Compound	System	Theory	Remark	Result
InGaZnO$_4$ in the amorphous phase	O atom (neighbours Ga at 1.85 Å (which has 5 O), Zn at 2.02 Å (4 O), In at 2.09 Å (4 O); 3.32 Å from the defect) at an O vacancy holding two H (charge 0; as two H on metals; the missing O was bonded to 2 In and 1 Ga; nearest metals In at 2.0 Å, Ga at 2.0 Å, In at 2.9 Å, Ga at 3.6 Å and Ga at 3.9 Å)	HSE06 on r2SCAN geometries	such values missed their lab check; a learned potential made the glass; includes a lasting rearrangement of the glass	C_Q (e²qQ/h) of ¹⁷O 5.32 MHz; quadrupole asymmetry parameter η 0.51
pyridine adsorbed on α-cristobalite SiO2(101) with 4.9 Si-CH3 per nm²	coverage 0.61 per nm², intact	CCSD(T)-corrected RPA+rSE//r2SCAN+rVV10	not checked against measurements	E$_{slab}$+ads − E$_{slab}$ − E$_{ads}$,free -0.34 eV